Computed values

r²SCAN gives a Zn atom (with a share of the trapped electrons; neighbours O at 1.92, 1.94 and 2.02 Å; nearest metal In at 2.64 Å; 1.94 Å from the defect) at an O vacancy holding one H (charge -1; as H on metal; the missing O was bonded to 1 In, 1 Ga and 1 Zn; nearest metals In at 1.5 Å, Ga at 1.7 Å, Zn at 1.9 Å, Zn at 3.4 Å and Zn at 3.4 Å) in low-density a-InGaZnO4 (ρ = 5.24 g/cm³) (remark: such values missed their lab check; a learned potential made the glass; metals trap two of the electrons, and in HSE06 such forms are almost never as stable as charge +1) a quadrupole coupling C_Q of ⁶⁷Zn of 15.7 MHz and a field-gradient asymmetry η of 0.72.